DFT results

CoCp2 adsorbed on bare Ni(111) (molecular adsorption, coverage 1.20 nm⁻²) was studied in r2SCAN+rVV10 (remark: partly dissociated, with a bond stretched by over 18%), where its deformation energy of the surface equals 0.27 eV, its deformation energy of the adsorbate equals 4.20 eV, its interaction energy of the deformed adsorbate and surface equals -6.69 eV and its nonlocal dispersion term of the adsorption energy equals -1.02 eV.